Simulation summary

We ran r2SCAN on the Si(Ga)-Hᵢ complex in alpha-gallium nitride (net spin 1 μB at charge +1 and 0 μB at charge 0) (remark: one charge is never the lowest (negative U); the pair isn't bound at some charges; such barriers missed their lab check, and real ones can be far lower) and found that its classical barrier for electron capture at charge state +1 (configuration-coordinate diagram) is 0.05 eV, its Marcus activation energy for electron capture by the defect in charge state +1 is 0.07 eV, its height of the crossing point above the initial-state minimum in the configuration coordinate diagram, hole capture at q = 0 is 0.01 eV and its ΔEb for h⁺ capture (Marcus), initial charge state 0 is 0.01 eV. We ran HSE06 on Ca on Ga's site next to a vacancy of O in beta-Ga2O3 (space group C2/m) (on the Ga site with 4 O neighbours at a mean 1.84 Å and the O site with 3 Ga neighbours at a mean 1.91 Å, net spin 2 μB at charge +3 and 1 μB at charge +2) (remark: the carrier changes its orbital on the way; the host also self-traps holes; such barriers missed their lab check, and real ones can be far lower) and found that its height of the crossing point above the initial-state minimum in the configuration coordinate diagram, hole capture at q = +2 is 0.18 eV.